DFT results

formula  case  theory  Bader effective charge of hafnium in the ground state [e]  atoms-in-molecules (AIM) charge on Hf with the core vacancy present and its charge counted [e]  full span of initial-state Hf 4f7/2 XPS shifts within the set of like atoms (highest − lowest) [eV]
hydroxylated monoclinic HfO₂(1̄11) surface (2.3 terminal OH/nm², 2.3 bridging OH/nm²)  surface Hf atom (bonded to 6 O, and to F of the adsorbate; 1.8 Å below the adsorbate-free surface's top heavy atom; one of 2 alike) beside intact adsorbed TiF4, 0.76 nm⁻² coverage  r2SCAN on r2SCAN+rVV10 geometries  2.67  2.82  0.06